According to PBEsol+DMFT at 600 K, paramagnetic, monoclinic Mn6MgO12 (#9) has a largest unscreened (instantaneous) local moment along one axis within DMFT of 3.95 Bohr magnetons, a largest long-lived local moment along one axis in paramagnetic DMFT of 3.86 Bohr magnetons and an Eg (DMFT, paramagnetic) of 1.7 eV.